Q: What does DFT (r2SCAN) give for BaY5Zn6 [Cmmm]?
A: The mean Bader charge (Ba) is 0.96 e, the mean Bader charge (Y) is 1.47 e and the mean Bader charge (Zn) is -1.39 e.

Task: estimate the DFT (r2SCAN) result for Ni6Cu3Zn [Cm].
Answer: mean Bader charge (Ni) -0.06 e, mean Bader charge (Cu) 0.03 e and mean Bader charge (Zn) 0.28 e

Q: What does DFT (r2SCAN) give for Au2ZnIn2 [Pmmn]?
A: The mean Bader charge (Au) is -0.91 e, the mean Bader charge (Zn) is 0.51 e and the mean Bader charge (In) is 0.65 e.

Task: estimate the DFT (r2SCAN) result for Y5Rh4Ga [P4/mmm].
Answer: mean Bader charge (Y) 1.60 e, mean Bader charge (Rh) -1.67 e and mean Bader charge (Ga) -1.30 e

Q: What does r2SCAN+U give for NaCeP4O12 [P2_1/c]?
A: The mean Bader charge (Na) is 0.91 e, the mean Bader charge (Ce) is 2.37 e, the mean Bader charge (P) is 3.88 e and the mean Bader charge (O) is -1.57 e.

Task: estimate the DFT (r2SCAN) result for NaCaY(SO4)3 [R3c].
Answer: mean Bader charge (Na) 0.92 e, mean Bader charge (Ca) 1.69 e, mean Bader charge (Y) 2.39 e, mean Bader charge (S) 4.13 e and mean Bader charge (O) -1.45 e

Task: estimate the DFT (r2SCAN) result for V7C3 [Pnma].
Answer: mean Bader charge (V) 0.81 e and mean Bader charge (C) -1.88 e

Task: estimate the DFT (r2SCAN) result for σ-Nb2Al.
Answer: mean Bader charge (Nb) 0.15 e and mean Bader charge (Al) -0.31 e